DFT-PBEsol run on ZnCu2GeS3Te (space group Cm, monoclinic), neutral Zn_Te defect, 32 atoms per supercell, pure elements as reference finished: ΔE_f = 1.5 eV